Simulation summary

1. amorphous SiO2 with 4.1 OH/nm², reaction O-H* + O-BCl2* → (O)2BCl* + HCl (later ligand exchange; following O-H* + BCl3 → O-BCl2* + HCl; the grafted B is bonded to one O and one OH of the surface), surface supercell of 1.45 nm²: r2SCAN+rVV10 (remark: one patch of a glass that a learned potential made) d(H–Cl) at the TS (bond formed) 1.90 Å, TS bond length of the O–H bond that is cleaved 1.03 Å, TS bond length of the B–Cl bond that is cleaved 2.44 Å, lower limit of the transition-state imaginary frequency 324 cm^-1